Computed values

When NbN [No. 225] (compressed along the [100] axis, cell otherwise free to relax) is calculated with DFT (PBEsol) (remark: in r2SCAN the structure is unstable, or nearly so, even before it's strained), the true compressive stress (at 12% compressive strain) is 155.5 GPa, the true compressive stress (at 14% compressive strain) is 198.2 GPa, the true compressive stress (at 16% compressive strain) is 251.7 GPa, the true compressive stress (at 18% compressive strain) is 307.7 GPa, the true compressive stress (at 20% compressive strain) is 364.6 GPa and the true compressive stress (at 22% compressive strain) is 422.9 GPa.
When ZrN [No. 225] (compressed along the [111] axis, cell otherwise free to relax) is calculated with DFT (r2SCAN), the true compressive stress (at 0.8% compressive strain) is 2.61 GPa, the true compressive stress (at 2% compressive strain) is 6.55 GPa, the true compressive stress (at 4% compressive strain) is 13.3 GPa, the true compressive stress (at 6% compressive strain) is 20.7 GPa, the true compressive stress (at 8% compressive strain) is 28.1 GPa and the true compressive stress (at 10% compressive strain) is 35.0 GPa.